LAK run on AgInSn (space group #216) finished: mean density of states in a window of roughly ±0.2 eV centred on E_F = 0.412 states/eV per atom, avg. Fermi velocity v_F = 11.71 10⁵ m/s
rMS-RPBEl run on ScMnIr₄ (space group #216) (remark: not the ground state) finished: mean density of states in a window of roughly ±0.2 eV centred on E_F = 0.910 states/eV per atom, degree of spin polarisation around E_F = -0.39 %, maximum local spin moment = 4.213 Bohr magnetons